Within diffusion Monte Carlo on cohesion (with LDA's fixed nodes, against r²SCAN+rVV10), CsBaF3 (R3c) is found to have a DMC correction to the cohesive energy of -0.13 eV/atom.